First-principles data

PET-OMat-S (machine-learned potential) run on LaYO₃ (space group C2/m) (remark: doubtful: the cell and its end members may not have kept one structure) finished: mixing enthalpy with respect to P3̄m1 La₂O₃ and P3̄m1 Y₂O₃ = 23.37 meV per atom